[DFT (LDA)] a parallel bilayer of WS2 in AbA BcB stacking, at +2% biaxial strain, sites lettered from the bottom, anions in capitals (remark: not checked against measurements): perpendicular distance between facing atomic planes of neighbouring layers = 2.903 Å, dipole potential step (upper vacuum relative to lower vacuum) = -89.8 mV, rigid-layer shear mode frequency = 20.1 cm⁻¹, ω_LBM (rigid layers) = 30.4 cm⁻¹, energy difference between the two topmost valence bands at K = 102 meV, difference in mean electrostatic potential at the atomic sites (upper layer minus lower) = -88.8 mV
[DFT (LDA)] a parallel bilayer of H-MoTe2 in AbA BcB stacking, at -4% biaxial strain, sites lettered from the bottom, anions in capitals (remark: not checked against measurements): perpendicular distance between facing atomic planes of neighbouring layers = 3.445 Å, dipole potential step (upper vacuum relative to lower vacuum) = -40.2 mV, rigid-layer shear mode frequency = 16.4 cm⁻¹, ω_LBM (rigid layers) = 23.9 cm⁻¹, energy difference between the two topmost valence bands at K = 51 meV, difference in mean electrostatic potential at the atomic sites (upper layer minus lower) = -35.1 mV